Computed values

MS2 predicts that NbZrC (P3m1) has a density of states within about 0.2 eV of the Fermi level of 1.004 states/eV per atom and a mean Fermi velocity of 2.753 10⁵ m/s.

GW (G0W0 from r²SCAN) gives AlGaN2 (#160) (at 4 GPa) a calculated band gap of 4.54 eV.

DFT (r2SCAN) gives AlFeMnW (#216) (biaxial ε∥ = +1%, (001) plane) a lowest optical phonon at the zone centre (negative if imaginary) of 184.0 cm⁻¹.

DFT (PBEsol) predicts that RhPt4Al5 (P4/mmm) has a formation energy of -0.96 eV/atom.